Task: estimate the transition-state theory on ωB97M-V//r²SCAN+rVV10 result for bis(ethylcyclopentadienyl)ruthenium adsorbed on a full inhibitor layer of dichlorodimethylsilane (bound by SiMe2Cl2 + H* → SiC2H6Cl* + HCl; 2.8 per nm²) on a-SiO2 slab with 4.1 surface OH per nm² (1.45 nm² cell, gas at 10 Pa) (remark: not checked against measurements; one patch of a glass that a learned potential made; the slab has a lower form; with estimated vibrations).
Answer: log10 of the equilibrium site occupancy (fraction of sites) by the intact molecule at 250 °C, neglecting reactions -8.1